Gd3As2Bi [P-3m1] by MACE-MPA-0 (machine-learned potential) → stiffness matrix element C44 52.98 GPa, ν$_{H}$ 0.263, polycrystalline longitudinal sound velocity 3.709 km s⁻¹, polycrystalline transverse sound velocity 2.102 km s⁻¹, θ$_{D}$ from elastic constants 230.0 K
Al$_{5}$CuRh$_{4}$ [No. 123] by PET-OMat-S (machine-learned potential) → stiffness matrix element C44 103.9 GPa, ν$_{H}$ 0.291, polycrystalline longitudinal sound velocity 6.096 km s⁻¹, polycrystalline transverse sound velocity 3.309 km s⁻¹, θ$_{D}$ from elastic constants 461.8 K
LaLi$_{2}$NaP$_{2}$ [No. 164] by PET-OMat-S (machine-learned potential) → stiffness matrix element C44 44.85 GPa, ν$_{H}$ 0.175, polycrystalline longitudinal sound velocity 5.520 km s⁻¹, polycrystalline transverse sound velocity 3.464 km s⁻¹, θ$_{D}$ from elastic constants 423.9 K
stannite CCdTS [No. 121] by DFT-PBEsol → stiffness matrix element C44 33.95 GPa, ν$_{H}$ 0.348, polycrystalline longitudinal sound velocity 4.718 km s⁻¹, polycrystalline transverse sound velocity 2.276 km s⁻¹, θ$_{D}$ from elastic constants 277.1 K